[r²SCAN] monoclinic Pr₂B₅ in C2/c: formation energy from the elements = -0.56 eV/atom
[r²SCAN] orthorhombic CsTlHg₂Se₄(031) in I222: surface energy γ = 0.18 J/m2
[HSE06] monoclinic SrCaTi₂Ge₂O₁₀ in P2₁: computed Eg (direct) = 4.58 eV
[r2SCAN, at 300 K with vibrations] TaV2C2 in R-3m: r2SCAN volume at 300 K including vibrational effects = 11.16 Å3/atom
[r²SCAN] tetragonal YRhGa₃Ge in I4mm: volume = 18.4 Å3/atom
[anisotropic Eliashberg theory in PBEsol] orthorhombic La₂Au₃In₅ in Cmc2₁: critical temperature within the anisotropic Migdal–Eliashberg formalism = 0.4 K
[HSE06] rock-salt RaSe: computed Eg (direct) = 3.12 eV
[r²SCAN] D019 Ni₃In: mass density = 9.52 g/cm³, energy relative to competing phases = 54 meV/atom, atomisation energy per atom = 4.13 eV/atom, electronic density of states at the Fermi level N(EF) = 0.64 per eV per atom
[r2SCAN0, of the electrons alone, at long wavelengths] tetragonal BaO2 in I4/mmm: birefringence Δn = 0.079, index of refraction = 1.768; vs measured: refractive index = 1.775 (at 589 nm, middle principal value)
[r²SCAN] B2 ScZn: mass density = 4.96 g/cm³, energy relative to competing phases = -56 meV/atom, atomisation energy per atom = 3.15 eV/atom, electronic density of states at the Fermi level N(EF) = 0.75 per eV per atom
[isotropic Eliashberg theory in r2SCAN] orthorhombic TbOsB₂ in Pnma: isotropic Eliashberg Tc = 3.6 K
[r²SCAN] LuAl3C3 in P63/mmc, (10-11) surface (remark: may be polar): surface energy γ = 2.22 J/m2
[r2SCAN, from the Fermi surface] Ca4YSe5 in I4/mmm: average plasma frequency ωp = 2.55 eV
[r²SCAN] Th2In in I4/mcm, (312) surface: vacuum work function = 3.42 eV
[r²SCAN] olivine-type Mg₂GeSe₄: formation energy from the elements = -0.99 eV/atom
[strained cells' levels (r2SCAN, without spin-orbit coupling)] Ag2ZnSiSe3S in Cm: conduction-band deformation potential = 5.5 eV